{"compound": "Si adatom on the Pd-terminated Pd2Si(11-20) surface (Fe2P structure)", "system": "non-reconstructed surface, lowest-γ termination", "method": "r²SCAN", "remark": "not checked against measurements; a lower path may exist; no saddle was resolved above the path's highest minimum; the saddle point is unconfirmed; this ideal face wouldn't be stable in equilibrium; the crystal distorts easily, so it may depend on the cell", "size of the imaginary frequency along the reaction coordinate at the transition state, jump across [001] [THz]": 0.5}